When Sr2NiSi (Amm2) is calculated with DFT (r2SCAN), the ρλ along the worst axis is 126 ×10⁻¹⁶ Ω m².

We ran DFT (r2SCAN) on Ti<sub>2</sub>Bi (Cmcm) and found that its ρλ along the worst axis is 30.1 ×10⁻¹⁶ Ω m².

We ran DFT (r2SCAN) on La<sub>2</sub>CoNi<sub>3</sub> (R-3m) and found that its ρλ along the worst axis is 19.1 ×10⁻¹⁶ Ω m².

We ran DFT (r2SCAN) on SrPd2Zn3 (Cmcm) and found that its ρλ along the worst axis is 39.0 ×10⁻¹⁶ Ω m².

When Y<sub>4</sub>Ni<sub>2</sub>InGe<sub>4</sub> (C2/m) is calculated with DFT (r2SCAN), the ρλ along the worst axis is 43.8 ×10⁻¹⁶ Ω m².

We ran DFT (r2SCAN) on Ti<sub>10</sub>CSb<sub>6</sub> (P-31m) and found that its ρλ along the worst axis is 36.6 ×10⁻¹⁶ Ω m².

When NbPdSn (P6<sub>3</sub>/mmc) is calculated with DFT (r2SCAN), the ρλ along the worst axis is 19.0 ×10⁻¹⁶ Ω m².

When ZrTi<sub>4</sub>Zn (P4/mmm) is calculated with DFT (r2SCAN), the ρλ along the worst axis is 17.0 ×10⁻¹⁶ Ω m².

We ran DFT (r2SCAN) on Cs5Rb2Au5 (C2/m) and found that its ρλ along the worst axis is 93.7 ×10⁻¹⁶ Ω m².

We ran r²SCAN+rVV10 on La<sub>3</sub>SnSb<sub>2</sub> (Immm) and found that its ρλ along the worst axis is 39.3 ×10⁻¹⁶ Ω m².

When TaRu3Si2 (P4/mmm) is calculated with DFT (r2SCAN), the ρλ along the worst axis is 40.1 ×10⁻¹⁶ Ω m².

We ran DFT (r2SCAN) on Sr4CaAl9 (R-3m) and found that its ρλ along the worst axis is 73.6 ×10⁻¹⁶ Ω m².

When Ba2Al2Ge2P (C2/m) is calculated with DFT (r2SCAN), the ρλ along the worst axis is 47.7 ×10⁻¹⁶ Ω m².

When YScAu<sub>4</sub>Ga<sub>2</sub> (R-3m) is calculated with DFT (r2SCAN), the ρλ along the worst axis is 13.3 ×10⁻¹⁶ Ω m².

When Ba7Al4Si9 (Fmm2) is calculated with DFT (r2SCAN), the ρλ along the worst axis is 137 ×10⁻¹⁶ Ω m².

When Mg<sub>2</sub>IrZn (Pmmn) is calculated with DFT (r2SCAN), the ρλ along the worst axis is 16.7 ×10⁻¹⁶ Ω m².